DFT results

Zr₂InN (#194) | MS-PBEl | DOS within ~0.4 eV of EF 0.388 states/eV per atom
Sc2V2O7 (C2/m), (010) surface, 8.9 Å film | HISS | maximum spin magnetic moment on a single atom 0.803 μ_B
Y4ScP5 (I4/m), neutral O interstitial, 30-atom cell, from the pure elements | SCAN+rVV10 (remark: doubtful: it includes the strain energy of another functional's geometry) | E_form -2.27 eV
Ni3Sn-type La₃Al (0001) surface, 5.4 Å film | HSE06 | work function Φ 3.10 eV
RbMnP (#129), point defect V_Mn⁰, 24-atom cell | GGA-PBEsol | mean outward relaxation of the nearest neighbours around the defect -0.094 Å | largest host-atom relaxation distance 0.187 Å
Mg2PN3 (Cmc21), Sb substituting for Mg, 25% Sb | HSE06 | lattice parameter a 9.756 Å | lattice parameter b 5.946 Å | unit-cell edge length c 4.965 Å | avg. dopant–NN distance (4 neighbors) 2.513 Å | relative change in volume per atom 11.46 %
Hf₄InTe₈ (#166) | optB88-vdW | DOS within ~0.4 eV of EF 0.347 states/eV per atom
ZrPd2Sb (P63/mmc), Si substituting for Sb, 1 in 8 | r²SCAN | lattice parameter a 4.419 Å | unit-cell edge length c 8.727 Å | avg. dopant–NN distance (6 neighbors) 2.498 Å | relative change in volume per atom -1.299 %
Zr₄AuSnC₂ (#187) | AM05 | DOS within ~0.4 eV of EF 0.530 states/eV per atom
AuAg₄, thin film exposing the (001) face, about 10 Å thick ({100} on the underlying cubic axes) | HSE12+SOC (remark: doubtful) | work function Φ 4.01 eV
LaMn₂SiN (#63) | PET-OMat-S (machine-learned potential) (remark: not the ground state) | shear modulus (VRH average) 67.82 GPa | E_VRH 176.2 GPa | ν (Hill average) 0.299 | longitudinal sound speed in the polycrystalline material 6.007 km s⁻¹ | speed of sound (shear waves, polycrystal) 3.215 km s⁻¹ | Debye temperature from elastic constants 436.2 K
Zr₃Rh₂AuAl₃ (#189), point defect Au_Zr⁰, 27-atom cell | GGA-PBEsol | DOS within ~0.4 eV of EF 0.491 states/eV per atom
Rb4Mg4Bi3As (I4mm) | GGA-PBEsol | formation energy from the elements -0.53 eV atom⁻¹
SnSiTe₃ (#162) | rMS-RPBEl | DOS within ~0.4 eV of EF 0.341 states/eV per atom
Sn₃Ge₂Si (#119) | PET-OMat-S (machine-learned potential) (remark: without LO-TO splitting) | maximum zone-center phonon frequency (no LO-TO splitting) 320 1/cm
Ir₂AuZn₃ (#10) | r²SCAN | DOS within ~0.4 eV of EF 0.205 states/eV per atom | shear modulus (VRH average) 78.27 GPa | E_VRH 207.5 GPa | ν (Hill average) 0.326 | longitudinal sound speed in the polycrystalline material 4.449 km s⁻¹ | speed of sound (shear waves, polycrystal) 2.263 km s⁻¹